Calculated properties

At the phonons alone in r2SCAN, at 300 K level, NdIr2P2 (space group P4/nmm) shows a r2SCAN electron mean free path at room temperature of 7.0 nm.
According to DD-RSH-CAM with spin-orbit coupling, ZnBe2Te3 (space group Imm2) has a calculated Eg of 2.60 eV.
At the DFT-PBEsol level, the La2In(11-24) surface (space group P63/mmc) shows a specific surface energy of 0.86 J/m^2.
According to hybrid DFT (HSE06), simmonsite (Na2LiAlF6) has a calculated Eg of 10.05 eV.
According to r2SCAN, from the elastic constants, monoclinic aluminum niobate has a polycrystalline P-wave velocity VP of 8.36 km s⁻¹, a polycrystalline transverse sound velocity of 4.36 km s⁻¹ and a Debye temperature (TD) derived from the elastic tensor of 634 K.
At the r2SCAN, for the best-conducting or the mean polarisation level, YZr2Sn (space group Cmcm) (remark: above a zero of ε1 at 0.43 eV that is too damped to count) shows a lowest plasmon excitation energy (polarization-averaged or polarized along the best-conducting direction) of 14.60 eV.
At the DFT-PBEsol level, inverse perovskite Sc3InN shows a ρ(300 K) for 8 nm × 8 nm wire of 44.4 μΩ-cm.
At the DFT (r2SCAN) level, hafnium digermanide (HfGe2) (space group Cmcm) shows a D_calc of 10.05 g cm⁻³, an energy above the convex hull of competing phases of -22 meV atom⁻¹ and a DOS(EF) of 0.26 per eV per atom.
According to DFT (r2SCAN), stannite copper zinc silicon sulfide has a κL along the highest-κ direction at room temperature (r2SCAN, BTE) of 8.04 W/m·K.
According to r2SCAN+rVV10, Ga2Si4O11 (space group P-1) has a total magnetic moment per atom of 0.00 μB/atom.
According to r2SCAN, with independent particles, Fe6Ge5 (space group C2/m) has a film k at 193 nm of 2.69 and a real part of the film's complex refractive index at 193 nm of 1.87.
According to DFT (r2SCAN), SmPd2Ga2 (space group I4/mmm) has a bulk modulus B0 of 108 GPa.
According to HSE06+D3, InSbTe4 (space group C2/m) has a calculated Eg of 0.00 eV.
According to r2SCAN with the coupling to phonons, BaZnIn (space group C2/m) has a Sommerfeld constant from r2SCAN with any spin-orbit coupling correction included of 12.38 mJ/(mol K²).
At the Boltzmann equation in the hybrid HSE06 level, sodium hexatitanate (Na2Ti6O13) (space group C2/m) shows a HSE06 BTE fraction of phonon thermal conductivity arising from intermode tunneling at room temperature of 40.00 %, an anisotropy factor κ_lat(max)/κ_lat(min) at room temperature from the BTE with the HSE06 hybrid functional of 2.03, a lowest principal lattice thermal conductivity κ_lat at room temperature with the HSE06 hybrid functional of 1.30 W/m·K, a mean relative phonon linewidth at room temperature (BTE, HSE06) of 6.90 % and an average lattice thermal conductivity at room temperature from the Boltzmann transport equation (HSE06) of 2.16 W/m·K.
At the isotropic Eliashberg theory in r2SCAN level, Sc3SbSe2 (space group P-3m1) shows a superconducting Tc within the isotropic approximation to Eliashberg theory of 1.5 K.